DFT results

Compound & Space group & System & Method & Result \\
\hline
GaMoSc2C2 & P6_3/mmc, hexagonal & He in an interstitial position & r2SCAN & He–host binding energy for a single guest atom -1.25 eV; volume change on inserting one He atom 4.6 Å^3; change in the cell's net magnetic moment due to a single helium interstitial 0.00 μB \\
Nb6Ta3CuBa6Rb2O30 & P2/m, monoclinic & - & r2SCAN & modulus of rigidity 48 GPa; modulus of elasticity 121 GPa \\